DFT results

When Mg substituting for Al at the As core of a 30° Shockley partial in aluminum arsenide [F4̄3m] (Burgers vector 1/6⟨112⟩, line along ⟨110⟩, glide plane (111), core structure: glide set, with its core atoms paired along the line, one defect per 16.1 Å of line) is calculated with DFT-r2SCAN, the dNN(Mg) at the dislocation core, q = -1 is 2.57 Å, the net atomic charge of Mg at the dislocation core from Löwdin population analysis, charge state -1 is 1.44 e, the distance from the dislocation core center to the most stable site, q = -1 is 1.9 Å and the ΔV/V (Voronoi) of its most favorable site in the clean core (q = -1) is 7.8 %.